Simulation summary

We ran r²SCAN+rVV10 on the reaction OH(surface) + HBr(g) → Br(surface) + H2O(g) on hydroxylated monoclinic HfO2(001), with 7.6 bridging OH per nm², after replacing 5.7 OH per nm² by Br (1.05 nm² cell) (remark: not checked against measurements) and found that its mean reaction energy (from zero up to this coverage) is 0.07 eV and its mean reaction energy (from 3.8 per nm² up to this coverage) is 0.24 eV.